## a-HfO₂ slab with 6.7 surface OH per nm², reaction [C4H7O2]* + HfCl4 → Cl* + [C4H7O2]HfCl3* at a full inhibitor layer of butanoic acid (bound by nPrCOOH + OH* → C4H7O2* + H2O; 5.0 per nm²), in-plane cell area 1.19 nm², pressure of the gas 10 Pa
transition-state theory on optB88-vdW//r2SCAN+rVV10 results
remark: not checked against measurements; a higher saddle may lie on the way; an unconfirmed saddle; one patch of a glass that a learned potential made; with estimated vibrations
common logarithm of the forward reaction rate coefficient (per second, from the adsorbed state) at 250 °C: 5.1

## clean W(110), reaction Hf(NMe2)4 → Hf(NMe2)3* + NMe2* (Hf(NMe2)4 = tetrakis(dimethylamido)hafnium) at a full inhibitor layer of acetone (bound by acetone → C3H5O* + ½ H2; 4.7 per nm²), less one molecule per cell,, in-plane cell area 1.48 nm², pressure of the gas 10 Pa
transition-state theory on optB88-vdW//r2SCAN+rVV10 results
remark: not checked against measurements; from a constrained structure, not a true saddle; with estimated vibrations
common logarithm of the forward reaction rate coefficient (per second, from the adsorbed state) at 250 °C: -1.6

## clean Ru(0001), reaction [C4H10O3Si]H* + RuO4 → [C4H10O3Si]ORuO2(OH)* at a full inhibitor layer of butyltrihydroxysilane (bound by Si(nBu)(OH)3 → SiC4H11O3* + ½ H2; 5.1 per nm²), in-plane cell area 1.57 nm², pressure of the gas 10 Pa
transition-state theory on optB88-vdW//r2SCAN+rVV10 results
remark: not checked against measurements; the adsorbed precursor is ionized, so this holds only at about one per cell; with estimated vibrations
common logarithm of the forward reaction rate coefficient (per second, from the adsorbed state) at 250 °C: -2.4

## clean Cu(111), reaction Ta(NtBu)(NMe2)3 → C10H26N4Ta* + H* (by C-H scission; Ta(NtBu)(NMe2)3 = (tert-butylimido)tris(dimethylamido)tantalum) at a full inhibitor layer of butanethiol (bound by BuSH → C4H9S* + ½ H2; 6.1 per nm²), in-plane cell area 1.48 nm², pressure of the gas 10 Pa
transition-state theory on rev-vdW-DF2//r2SCAN+rVV10 results
remark: not checked against measurements; a surface atom is drawn up, over an unknown barrier; from a constrained structure, not a true saddle; with estimated vibrations
common logarithm of the forward reaction rate coefficient (per second, from the adsorbed state) at 250 °C: -26.1

## a-SiO₂ slab with 4.1 surface OH per nm², reaction O-H* + MoCl5 → O-MoCl4* + HCl at a full inhibitor layer of (dimethylamino)dimethyl(octyl)silane (bound by SiMe2(nOct)(NMe2) + H* → SiC10H23* + C2H7N; 2.8 per nm²), in-plane cell area 1.45 nm², pressure of the gas 10 Pa
transition-state theory on rev-vdW-DF2//r2SCAN+rVV10 results
remark: not checked against measurements; a higher saddle may lie on the way; an unconfirmed saddle; one patch of a glass that a learned potential made; the slab has a lower form; with estimated vibrations
common logarithm of the forward reaction rate coefficient (per second, from the adsorbed state) at 400 °C: -14.3